First-principles data

| Formula | System | Theory | Remark | Quadrupole coupling C_Q of ¹⁷O [MHz] | Field-gradient asymmetry η |
|---|---|---|---|---|---|
| reduced-density amorphous InGaZnO4 (ρ = 5.24 g cm⁻³) | O atom (bonded to 1 In, 1 Ga and 1 Zn; 2.87 Å from the defect) at an O vacancy (charge 0; the missing O was bonded to 2 In, 1 Ga and 1 Zn; nearest metals Ga at 1.6 Å, Zn at 1.7 Å, In at 2.5 Å, In at 3.2 Å and Ga at 3.8 Å) | r2SCAN meta-GGA | such values missed their lab check; a learned potential made the glass | 5.19 | 0.41 |